DFT results

| crystal | symmetry | method | energy of formation [eV per atom] |
|---|---|---|---|
| chalcopyrite AgAlS$_2$ | - | PBE+D3 | -0.76 |
| tetragonal zircon BiVO4 | I41/amd | r2SCAN | -2.12 |
| wurtzite-stannite Cu$_2$CdGeS$_4$ | - | PBE+D3 | -0.42 |
| Zn2GeO4 | R-3 | HSE06+D3 | -1.66 |